First-principles data

## adsorbate-free Cu(111) surface, ordered monolayer of the alkyne C10H18 (R-C≡CH → RCC* + ½ H2, R = octyl), 4.55 molecules per nm², 1 per cell
r2SCAN+rVV10 on rev-vdW-DF2 geometries results
remark: this kind of calculation missed its lab check; such changes were mostly too negative
Φ_coated − Φ_uncoated: -2.06 eV